Simulation summary

1. gas-phase dissociation HfEt(NMe2)⁻ → HfEt⁻ + NMe2: ωB97M-V//ωB97X-D3(BJ) (remark: not checked against measurements; more diffuse functions might bind the anion more) energy change on dissociation at 0 K 4.08 eV
2. gas-phase addition Ta((CH3)3CN)(N(CH3)2)3 + SiH4 → TaH(SiH3NC(CH3)3)(N(CH3)2)3: ωB97X-D3(BJ) q_Hirshfeld(Ta) in the first reactant 0.67 e, second reactant's reacting Si–H bond length 1.48 Å, BO_Mayer(Si–H) of the reacting bond in reactant 2 0.96, Hirshfeld charge on Si in the second reactant 0.29 e
3. amorphous HfO2 with 6.7 OH per nm², reaction O-H* + ZrCp(NMe2)3 → O-Zr(C5H5)(NMe2)2* + HNMe2 (first ligand exchange), 1.19 nm² cell: rev-vdW-DF2//r2SCAN+rVV10 (remark: not checked against measurements; one patch of a glass that a learned potential made; other bonds change too) E(separated products) − E(separated reactants) -1.32 eV, energy of the adsorbed products relative to the separated reactants, before desorption -1.79 eV, desorption energy of the gas-phase product 0.48 eV
4. gas-phase reaction Al(iPr-amd)(C2H5)2 → Al(CH3CH(CH3)NC(CH3)NCHCH3)(C2H5)2 + CH3, iPr-amd: N,N'-diisopropylacetamidinate: a collision-limit estimate on ωB97M(2)//PBE0-D3(BJ) with Lindemann falloff (remark: not checked against measurements) log10 of the upper limit to the rate constant in s⁻¹ at 300 °C in 100 Pa of N2 -10.6
5. bare Ru(0001) surface, reaction Hf(NEtMe)4 → Hf(NEtMe)3* + NEtMe* (Hf(NEtMe)4 = tetrakis(ethylmethylamido)hafnium) at a full inhibitor layer of ethanol (bound by EtOH → C2H5O* + ½ H2; 5.7 per nm²), less one molecule per cell,, surface cell area 1.57 nm²: rev-vdW-DF2//r2SCAN+rVV10 (remark: not checked against measurements; from a constrained structure, not a true saddle; the inhibitors move aside, over an unknown barrier) transition-state energy referenced to the reactants at infinite separation 0.62 eV, activation barrier from the adsorbed state 1.27 eV, increase in TS energy caused by the inhibitor, relative to the uninhibited surface, each at its best site 2.94 eV
6. unpassivated, adsorbate-free Si(001) surface, 2×1, reaction AsH2C(CH3)3(g) → AsHC(CH3)3* + H* (dissociative adsorption) at neighbouring atoms of two dimers in one row (bare Si and bare Si), 2.36 nm² supercell: RPBE//r2SCAN+rVV10 (remark: not checked against measurements; the path was followed in a higher electronic state) E_rxn (product vs. separated reactants) -1.28 eV
7. In-Ga-O in the amorphous phase (In:Ga at. ratio 1:2), O atom (bonded to 1 In and 2 Ga at 1.85 to 2.16 Å), pristine, quenched model 1: r2SCAN with semicore states (remark: such values missed their lab check; a learned potential made the glass) ¹⁷O quadrupole coupling constant (C_Q) 5.98 MHz
8. α-cristobalite SiO2(101) with 4.9 Si-H per nm², MoOCl4 adsorbed, 1.63 nm² cell: transition-state theory on HSE06-D3(BJ)//r2SCAN+rVV10 (remark: not checked against measurements) Arrhenius E_des for intact molecular desorption at 250 °C 0.58 eV, log10 of the first-order rate constant for molecular desorption in s⁻¹ at 150 °C 9.8, log10 of the first-order rate constant for molecular desorption in s⁻¹ at 250 °C 11.1, log10 of the first-order rate constant for molecular desorption in s⁻¹ at 350 °C 12.0, log10 of the first-order rate constant for molecular desorption in s⁻¹ at 450 °C 12.6
9. zinc blende InAs, interstitial Cu, defect charge of +1: HSE06 (partly with r2SCAN force constants) + T-matrix (remark: not checked against measurements; the defect's scattering is probably a little low; a weak resonance can come from the cell's size; rough, as an atom is too loosely held to be harmonic) frequency of resonant phonon scattering 0.56 THz
10. monoclinic HfO2, space group P21/c, with Ce substituted on 6.25% of the cation sublattice, epitaxial constraint: polar phase (001), biaxial strain -2%, orientation of lowest energy for this phase, 1 SQS, Hf30Ce2O64: DFT (LDA) (remark: not checked against measurements) shortest edge length of the pseudo-cubic unit cell 4.906 Å, middle pseudocubic lattice parameter 5.096 Å, pseudocubic long-axis length 5.324 Å
11. F-doped Ir(111)/bilayer graphene coincidence interface, area per solute 0.83 nm², commensurate at 13:16 surface cells, twist angle of 13.9°, in-plane strains of -0.5% and -0.5% in the graphene: r2SCAN+rVV10 (remark: the same calculation in r2SCAN missed its lab check; an idealized interface, with no sites tried inside the graphene) change in work of separation per solute atom (Rice-Wang model, solute left on the graphene surface, negative for embrittlement) 1.15 eV, change in the work of separation per area (solute on the graphene fracture surface) 0.22 J/m²
12. the reaction (Cp)* → cyclo[CCHCHCHCH]* + H* on Si-terminated CoSi2(111) precovered with 2.0 Co(Cp) per nm², 1.49 nm² cell: RPBE//rev-vdW-DF2 activation barrier relative to the adsorbed reactant 0.55 eV, E_TS − E(separately adsorbed products) 0.55 eV